Calculated properties

compound; symmetry; method; E_f [eV atom⁻¹]; experiment
SnInSb9; R3m, No. 160; r2SCAN+rVV10; 0.0; -
InSiS3; P-31m, No. 162; r2SCAN+rVV10; -0.7; -
AlHoB4; P6/mmm, No. 191; DFT-r2SCAN; -0.4; -
CuLuO2; P63/mmc, No. 194; DFT-r2SCAN; -2.6; -
Ta2O3F3; R-3m, No. 166; DFT-r2SCAN; -3.2; -
beta-As2Te3; -; r2SCAN+D4; 0.0; As2Te3 (monoclinic, C2/m): formation enthalpy -37.7 kJ/mol (298.15 K)
Bi8Sn2CuIr4Co5Zr10; P2, No. 3; DFT-r2SCAN; -0.6; -
RhCoFe2; P4/mmm, No. 123; DFT-r2SCAN; -0.2; -
Sc2OS; R3m; DFT-r2SCAN; -2.5; -
Ti4Gd3SrO12; Pm, No. 6; DFT-r2SCAN; -3.5; -
NaCaSnBrCl4; P21/c; r2SCAN+rVV10; -1.9; -
BiSbS3; C2/m, No. 12; r2SCAN+D4; -0.3; -
CdBiI2; P-3m1, No. 164; r2SCAN+rVV10; -0.5; -
Zn7Mo; Fm-3m, No. 225; DFT-r2SCAN; 0.0; -
Pr2O2Te; I4/mmm; r2SCAN+rVV10; -3.2; -
VLi4O4F; Cc, No. 9; DFT-r2SCAN; -2.6; -
AgRe2B3; P-3m1, No. 164; r2SCAN+rVV10; -0.3; -
Zr3Tm; Pm-3m, No. 221; DFT-r2SCAN; 0.1; -
GdAu3O6; I41/a; DFT-HSE06; -0.9; -
3R-InCuO2; -; r2SCAN+U; -1.4; -
Zn2MgSe2S; P3m1, No. 156; DFT-r2SCAN; -1.1; -
Sn4AsSe3; R-3m, No. 166; r2SCAN+rVV10; -0.3; -
Tl2La; P63/mmc, No. 194; DFT-PBEsol; -0.4; -
KNbO2; P63/mmc; DFT-r2SCAN; -2.3; -
K8Ag4InAl3As8; P222; r2SCAN+rVV10; -0.5; -
Mn2MgNaGeAs; P4mm, No. 99; DFT-r2SCAN; -0.4; -
Ag6Ge6Sb5AsSe18; P1, No. 1; DFT-r2SCAN; -0.2; -
Ruddlesden-Popper Ba2SnO4; I4/mmm; r2SCAN+rVV10; -2.7; -
Ti2Nb7Ag3Cd4; P4/mmm; DFT-r2SCAN; 0.0; -
TiSe5; Cmcm, No. 63; r2SCAN+D4; -0.6; -
Os3RuGe4; R3, No. 146; r2SCAN+rVV10; 0.0; -
RbBC4N4; I41/a; DFT-r2SCAN; 0.0; -